Computed values

[HSE06] Nb4SiBi2 (I4/mcm), (100) surface, 10.5 Å film: calculated bandgap energy = 0.00 eV
[PBEsol] Ba2Ti3Se8 (C2/m), (110) surface, 13.2 Å film: calculated direct gap Eg,dir = 0.765 eV
[PBEsol] CHf2Zn(10-10) slab (P63/mmc), film thickness 8.4 Å: workfunction = 3.85 eV
[PBEsol] FeInZr2, film, in (110) orientation,, ~9 Å thick, indexed on the ordered crystal's axes, outermost In replaced by Sn: workfunction = 3.94 eV
[r²SCAN] CuAu-ordered CuInS2, Ir atom occupying an In lattice site (Ir_In), 1 out of 8: net μ_spin per cell = 2 μ_B, largest local magnetic moment (spin contribution) = 0.984 μ_B
[r²SCAN] Nb2Pd9V (P4/mmm), Mo atom occupying a Nb lattice site (Mo_Nb), 1 out of 4: net μ_spin per cell = 7.766 μ_B, largest local magnetic moment (spin contribution) = 2.310 μ_B
[r2SCAN+SOC] AgRh8W3 (P1), pair in the close arrangement (remark: doubtful: it includes the strain energy of another functional's geometry): binding energy Eb of the defect pair (negative for attraction) = -0.123 eV
[SevenNet-l3i5 (machine-learned potential)] Ir4Mn (I4/m) (remark: not the ground state): cell volume per atom = 14.0 Å³/atom
[r2SCAN+D3(BJ)-ATM] CdZn4S2Se3 (Imm2), (100) surface, 5.9 Å film (remark: doubtful: it includes the strain energy of another functional's geometry): surface energy per unit area = 0.57 J m-2
[HISS] Hf5Ti2C7 (P-1): electronic density of states near the Fermi level (within about 0.4 eV) = 0.088 states/eV per atom
[vdW-DF3-opt2] Hf4Fe2PdPtSb4 (I-4): electron effective mass = 1.44 m_0
[r²SCAN] CuAlGe (F-43m), neutral Al interstitial, 24-atom cell: electronic density of states near the Fermi level (within about 0.4 eV) = 0.264 states/eV per atom
[HSE12s] Fe2Se2Tl(100) slab (I4/mmm), film thickness 7.2 Å: largest local magnetic moment (spin contribution) = 3.334 μ_B
[r²SCAN] ordered CsMg0.5Cd0.5Sb (P-4m2): Voigt–Reuss–Hill shear modulus = 11.46 GPa, E_Hill = 28.70 GPa, elastic stiffness constant C11 = 45.71 GPa, elastic stiffness constant C12 = 7.19 GPa, elastic stiffness constant C13 = 11.41 GPa, elastic stiffness constant C33 = 26.06 GPa
[HSE06] La4O12Ti3 (R-3), Te atom occupying a Ti lattice site (Te_Ti) (site 1 of 2), 1 out of 6: substitution energy = 9.09 eV
[HSE06] AgAl3As2Te2 (P-4m2), S atom occupying a Te lattice site (S_Te), 1 out of 8 (remark: doubtful: it includes the strain energy of another functional's geometry): substitution energy = -0.75 eV